Simulation summary

CuInTe2 (110) on ZnSnSb2 (110) by r2SCAN+rVV10 (remark: not checked against measurements) -> valence-band offset (film minus the substrate) -0.18 eV, conduction-band offset (film minus the substrate) 0.06 eV
TiAl(101) on Ca-ended CaTiO3(010) (orthorhombic perovskite structure) by r2SCAN+rVV10 with HSE06 band edges -> n-SBH 0.24 eV
Ge7Sn–Ta0.6Hf0.4O2.3 interface by r2SCAN with hybrid band edges (remark: a learned potential made the glass; this method failed its lab check) -> ΔE_c (insulator relative to the semiconductor) 2.218 eV, ΔE_v (hole barrier) 3.394 eV
HfSe2/WTeS van der Waals heterostructure by r2SCAN+rVV10 with HSE06 band edges -> conduction-band offset (top layer minus the bottom layer) -0.365 eV
Sm (0001) on top of ZnTe (110) by r2SCAN+rVV10 with HSE06 band edges (remark: this method failed a lab check: a barrier's change between two metals on one substrate; 4f levels left out) -> n-SBH 0.81 eV, p-SBH 1.22 eV
RuP2 (010) on BaTe (100) by r2SCAN+rVV10 with HSE06 band edges -> valence-band offset (film minus the substrate) -0.15 eV, conduction-band offset (film minus the substrate) -1.15 eV
Ru2Si/AlGaSb2 (001) Schottky contact by r²SCAN -> specific interface energy γ_i 1.00 J/m2
crystalline Zr3Ta deposited on HfO2, with 2 O/nm² at the interface by r2SCAN with HSE06 band edges (remark: a learned potential made the glass; doubtful) -> p-SBH 4.336 eV
Cu2CdSiSe4 (010) with a PbS (100) overlayer by r2SCAN+rVV10 -> work of separation W_sep 0.33 J/m2, shortest nearest-neighbour distance across the interface 3.19 Å, interface dipole potential step ΔV 0.12 eV
MgNb2O6 (100) with a hexagonal NbN (10-11) overlayer by r2SCAN+rVV10 (remark: this method failed a lab check: work of separation) -> work of separation W_sep 2.86 J/m2
BeCu/diamond (100) Schottky contact by r2SCAN with HSE06 band edges (remark: this method failed its lab check) -> n-SBH 4.10 eV, p-SBH 1.20 eV
Cc Cu2SnS3(010) on P-4m2 HgCdTe2(100) [zincblende (110)] by r2SCAN+rVV10 -> work of separation W_sep 0.45 J/m2, shortest nearest-neighbour distance across the interface 2.52 Å, interface dipole potential step ΔV 0.46 eV
P-4m2 AlInAs2(112) [zincblende (110)] on P63/mmc WS2(0001) by r2SCAN+rVV10 -> work of separation W_sep 0.24 J/m2, shortest nearest-neighbour distance across the interface 3.29 Å, interface dipole potential step ΔV -0.03 eV
Ir (001) on top of MgTiO3 (10−14) (ilmenite structure) by r2SCAN+rVV10 with HSE06 band edges -> n-SBH 1.66 eV
R32 Ni3S2(10-11) on I4mm Pb2ZrTiO6(110) [perovskite (100)] by r2SCAN+rVV10 with HSE06 band edges (remark: this method failed a lab check: a barrier's change between two metals on one substrate) -> p-SBH 2.07 eV
Li2O (111) with a BaCu2O2 (100) overlayer by r2SCAN+rVV10 -> work of separation W_sep 0.78 J/m2, shortest nearest-neighbour distance across the interface 1.91 Å, interface dipole potential step ΔV 0.18 eV